At the LDA level, InAlN2 (P3m1) (P = 5 GPa) shows a theoretical band gap Eg of 1.1 eV. As measured, Al0.5In0.5N (alloy, wurtzite, P63mc) has an optical gap of 2.56 eV (film, sputtered on sapphire, degenerate n-type 10^20-10^21 cm-3, Burstein-Moss shifted).
At the HSE06 level, InB3As4 (P-43m) shows a theoretical band gap Eg of 0.5 eV.
At the HSE06@PBE level, Ga2Al2SbAs3 (Fmm2) (under +3.6% shear between [001] and [010]) shows a theoretical band gap Eg of 1.1 eV.
At the HSE06 level, Ga2AlPAs2 (P3m1) shows a theoretical band gap Eg of 1.7 eV.
At the HSE06 level, TaNbP2 (Imm2) (+1% biaxial strain in the (001) plane) shows a theoretical band gap Eg of 0.0 eV.
According to r²SCAN, PbAl2ZrO6 (P4/mmm) (in the BaAl2ZrO6 lattice) has a theoretical band gap Eg of 2.2 eV.
According to PBE0@PBE, LiNaO (P4/nmm) (-2.4% (001) biaxial strain, out-of-plane dimension fixed) has a theoretical band gap Eg of 6.1 eV.
At the PBEsol level, Sc2InAlN4 (R3m) (+1.5% biaxial strain in the (0001) plane) shows a theoretical band gap Eg of 0.9 eV.
At the PBE level, Ir2Pd2GeSi (P3m1) (ε_biax = +1.5% in the (10-10) plane) shows a theoretical band gap Eg of 0.0 eV.
According to r²SCAN, Al4P2AsSb (Pmm2) (+1.5% strain applied along the [001] axis) has a theoretical band gap Eg of 0.7 eV.
According to PBEsol, Ru4GeSi3 (R3) has a theoretical band gap Eg of 0.2 eV.
According to r²SCAN, calcium titanium oxide (Pm-3m) (in the SrTiO3 lattice) has a theoretical band gap Eg of 2.2 eV. As measured, unstrained CaTiO3 (Pnma) has a band gap of 3.5 eV (approximate value).
According to PBE, Re2Pb (I4/mmm) has a theoretical band gap Eg of 0.0 eV.
According to LDA, Ti2S3Te (P3m1) (-1% biaxial strain in the (0001) plane) has a theoretical band gap Eg of 0.0 eV.
According to HSE06, MgZnO2 (Pmn21) has a theoretical band gap Eg of 3.5 eV. Measurements on Mg0.5Zn0.5O (alloy) find a band gap of 4.5 eV (film).
According to GLLB-SC, nitrate of potash (Pmmn) (relaxed from P21/c) has a theoretical band gap Eg of 5.5 eV.
According to PBEsol, La4AgAuCu2Se8 (P2) (-1.5% strain applied along the [010] axis) has a theoretical band gap Eg of 0.9 eV.
At the PBE+U level, BaCaTiO4 (I4mm) shows a theoretical band gap Eg of 2.3 eV.
According to revTPSS, TaW3S7Se (P3m1) has a theoretical band gap Eg of 0.0 eV.
According to PBEsol, KLaCrO4 (Cmmm) (FM state) has a theoretical band gap Eg of 0.0 eV.
At the RPBE level, VWCP (R3m) shows a theoretical band gap Eg of 0.0 eV.
At the PBEsol+U level, CdCo2SnO6 (R3) (in the CdTi2SnO6 lattice) shows a theoretical band gap Eg of 0.0 eV.
According to PBE, an atomically thin sheet of InGaS2 (-0.5% uniaxial strain along the shortest lattice vector) has a theoretical band gap Eg of 1.9 eV.
At the r²SCAN level, titania (P6222) shows a theoretical band gap Eg of 3.9 eV. In experiments on TiO2 (phase not stated), the band gap is 3.0 eV (bulk).